Calculated properties

Q: What does optB86b-vdW give for the thallium mercury chloride TlHgCl3 [Pnma]?
A: The heat of formation is -0.9 eV atom⁻¹.